With r2SCAN+rVV10, we obtain for a surface Ru atom (bonded to 9 Ru, and to 2 C and 2 Co of the adsorbate; 0.2 Å above the adsorbate-free surface's top heavy atom) beside intact adsorbed dicobalt hexacarbonyl tert-butylacetylene on clean Ru(0001) (adsorbed at an areal density of 0.63/nm²) (remark: partly dissociated, with a bond stretched by over 18%) a shortest bond length Ru-Ru of 2.70 Å, a longest bond length Ru-Ru of 2.77 Å, a bond length Ru-C (to the adsorbate) of 2.16 Å and a bond length Ru-Co (to the adsorbate) of 2.63 Å.